{"formula": "rhombohedral Mg2O6SbSc", "sg": "R3, #146", "xc": "HSE06", "κ_lat (a axis, 300 K, HSE06 BTE) [W/(m K)]": 11.60, "lattice thermal conductivity κ_b at 300 K from HSE06 BTE calculations [W/(m K)]": 11.60, "c-axis lattice thermal conductivity at 300 K from the Boltzmann transport equation with HSE06 [W/(m K)]": 11.43, "phonon mean free path at which the normalized cumulative κ_L reaches 0.5 (BTE with HSE06, T = 300 K) [nm]": 53.3, "orientation-averaged phonon thermal conductivity at 300 K excluding phonon-isotope scattering (BTE with the HSE06 hybrid functional) [W/(m K)]": 11.64, "four-phonon scattering rate normalized to the total rate for heat-carrying phonons at 300 K (BTE at the HSE06 level) [%]": 3.0}
{"formula": "trigonal GeMn2O6", "sg": "P-31m, #162", "xc": "HSE06", "remark": "without scattering by spins", "κ_lat (a axis, 300 K, HSE06 BTE) [W/(m K)]": 27.36, "lattice thermal conductivity κ_b at 300 K from HSE06 BTE calculations [W/(m K)]": 27.36, "c-axis lattice thermal conductivity at 300 K from the Boltzmann transport equation with HSE06 [W/(m K)]": 29.15, "orientation-averaged phonon thermal conductivity at 300 K excluding phonon-isotope scattering (BTE with the HSE06 hybrid functional) [W/(m K)]": 28.54, "phonon thermal conductivity in the direction of highest conductivity at 300 K from HSE06 Boltzmann transport calculations [W/(m K)]": 29.15}